Calculated properties

When an O atom (bonded to 2 Ga and 1 Zn; 3.05 Å from the defect) at interstitial H (charge -1; as H on metal; nearest metals Zn at 1.6 Å, Zn at 1.8 Å, Zn at 2.6 Å, Ga at 2.9 Å and Zn at 3.2 Å) in amorphous Ga-Zn-O with Ga:Zn = 1:5 is calculated with r2SCAN (remark: such values missed their lab check; a learned potential made the glass; usually not the lowest form at this charge), the ¹⁷O NMR quadrupolar coupling parameter C_Q is 5.40 MHz and the EFG tensor asymmetry is 0.87.